Simulation summary

With HSE06, we obtain for the neutral point defect Ag<sub>i</sub> in LiAgCl<sub>2</sub> in P-4m2 (32-atom cell, μ<sub>i</sub> = μ<sub>i</sub>(pure element)) an energy of formation of 2.33 eV.
Calculations on the neutral point defect v<sub>Rh</sub> in LaRh<sub>2</sub>CoGa<sub>4</sub> in R-3m (32-atom cell, μ<sub>i</sub> = μ<sub>i</sub>(pure element)) with PBEsol yield an energy of formation of 1.73 eV.